DFT results

Within LAK, a (010)-oriented ordered Sn<sub>0.5</sub>Si<sub>0.5</sub>O<sub>2</sub> surface (space group Pc, No. 7) (16.0 Å film) is found to have an electron affinity of 5.4 eV. Within PBEsol, a (001)-oriented surface of moganite (SiO<sub>2</sub>) (13.7 Å film) is found to have an electron affinity of 4.8 eV. In the lab, SiO2 (amorphous) shows an electron affinity of 0.9 eV (298 K). A freestanding sheet of SiAs was studied in r2SCAN, where its electron affinity equals 3.7 eV. a (010)-oriented SnGe<sub>2</sub>Te<sub>3</sub> surface (space group Cm, No. 8) (6.4 Å film) was studied in PBE, where its electron affinity equals 4.1 eV. Within PBE, a (11-20)-oriented ordered In<sub>0.25</sub>Al<sub>0.75</sub>N surface (space group P3m1, No. 156) (8.0 Å film) is found to have an electron affinity of 3.9 eV. A film, in (11-20) orientation, of calcium lead telluride CaPbTe<sub>2</sub> (about 9 Å thick ({110} on the underlying cubic axes), with S for the outermost Te) was studied in HSE06@PBE, where its electron affinity equals 2.8 eV. The (0001) surface of trigonal Te (space group P3121) (17.9 Å film) was studied in LDA, where its electron affinity equals 5.3 eV. As measured, Te (P3121) has an electron affinity of 4.6 eV. A (100)-oriented surface of cesium strontium bromide CsSrBr<sub>3</sub> (space group Pnma, No. 62) (8.4 Å film) was studied in HSE06@PBE, where its electron affinity equals 2.0 eV.